DFT results

Formula, Symmetry, System, Theory, Remark, Result
Co₈NiPd, #83, -, DFT (r2SCAN), -, maximum local magnetic moment 2.08 μ_B; μ_0M 1.69 T; absolute spin polarisation at the Fermi level 69 %; energy gain of the FM state over the most stable alternative spin configuration 150 meV per magnetic atom
Sr3NiO5, P-1, -, r2SCAN+U, -, mean atomic volume 13.8 Å³ per atom
W₃SiN₅, #162, -, DFT (r2SCAN), -, mean atomic volume 10.8 Å³ per atom
Lu₂NiGeF₂, #156, "(101̄2)-oriented surface, no spin", DFT (r2SCAN), perhaps lowered by a distortion, surface formation energy 0.78 J m⁻²